First-principles data

With optB88-vdW, we obtain for YTeI in Pmmn (remark: doubtful) a mean electron mass of 0.76 electron masses.
With HSE06, we obtain for W2ZnO4 in Fd-3m a volume of 11.0 Å³ per atom.
With r2SCAN, we obtain for ordered In0.2Al0.8As0.2Sb0.8 in R3m (-0.75% [11-20] uniaxial strain) (remark: without LO-TO splitting) a top optical phonon of 355 cm⁻¹.
With HISS, we obtain for Nb4InGeN2 in P-6m2 a computed band gap of 0.00 eV.
Calculations on Tl2SnPbS3 in Cm with r2SCAN yield an energy of formation of -0.52 eV per atom.
With BLYP, we obtain for MnRh2 in C2/m (remark: not the ground state) a density of states within about 0.2 eV of the Fermi level of 1.332 states/eV per atom, a spin polarisation near the Fermi level of 40.27 % and a largest spin moment on one atom of 3.092 μB.
Calculations on WMoRu3Rh3 in Amm2 with PBEsol yield a bulk modulus of 326 GPa.
With optB88-vdW, we obtain for Cs2TeF4Cl2 in I4/mmm a hole mass (harmonic mean over directions) of 2.121 m_e.
With HISS, we obtain for ordered Ta0.5Nb0.5Al3 in P4/mmm a computed band gap of 0.00 eV.
With PBEsol, we obtain for ReAlSi in I4mm an energy of formation of -0.52 eV per atom.
Calculations on Mg2Pb2SnS5 in R3m (-2.4% uniaxial strain along [0001]) with vdW-DF-C09 yield an energy relative to the unstrained cell of 3.015 meV/atom and a uniaxial stress, positive in tension of -1.692 GPa.
Calculations on Ga4AlInAs2Sb4 in C2 with HSE06 yield a hole mass (harmonic mean over directions) of 0.100 m_e and an energy of mixing from Ga2AlAsSb2 and Ga2InAsSb2 in the Imm2 structure of -0.319 meV/atom.